First-principles data

At the PBEsol level, Y2FeO4 (I4/mmm) (at 4 GPa) shows a magnetic moment of 0.4 μB per atom. According to r2SCAN, Nb1 O4 Ti1 (I-4m2, No. 119) has a magnetic moment of 0.1 μB per atom. At the PBE level, NiPd (Pm-3m) (at 1.5 GPa) shows a magnetic moment of 0.5 μB per atom. At the PBEsol level, Ge1 Mn5 Ni1 Sn1 (Amm2, No. 38) shows a magnetic moment of 1.1 μB per atom.